In2VZr3C2 [P3m1, trigonal] by r2SCAN meta-GGA => average DOS within approximately ±0.2 eV of the Fermi level 0.378 states/eV per atom, Voigt–Reuss–Hill shear modulus 90.00 GPa, E_VRH 219.1 GPa, C11 259.2 GPa, C12 67.62 GPa, C13 66.61 GPa